Calculated properties

| compound | space group | case | theory | computed electronic band gap [eV] |
|---|---|---|---|---|
| Sc$_{2}$InAl$_{3}$N$_{6}$ | P$\bar{3}$m1 | - | SCAN0 | 3.40 |
| HfRuRh$_{2}$B | P4/mmm | - | OFR2 | 0.00 |
| Cd2Hg2SeTe3 | P3m1 | - | GGA-PBEsol | 0.00 |
| Sc2PbSnO6 | R-3 | - | AM05 | 3.15 |
| AlBAs$_{2}$ | R3m | under 15 GPa | GGA-PBEsol | 0.00 |
| Ga$_{2}$Te$_{2}$S$_{3}$ | C2/m | - | HSE06+D3(BJ) | 0.94 |
| Nb5Hf | C2/m | -1.5% uniaxial strain along [100], other dimensions held | WC | 0.00 |
| La$_{2}$S$_{2}$Te | Immm | - | r2SCAN+D4+SOC | 2.27 |
| In2GaAs2Sb | P-3m1 | - | HISS+SOC | 0.00 |
| BeCu2SnSeS3 | P1 | at 10 GPa | HSE06 | 1.96 |
| AlGeO$_{3}$ | P$\bar{3}$1m | under 10 GPa | GGA-PBEsol | 3.94 |
| In$_{3}$AlP$_{3}$Sb | Pmm2 | at the lattice parameters of In$_{3}$AlAs$_{3}$Sb | HSE06 | 0.78 |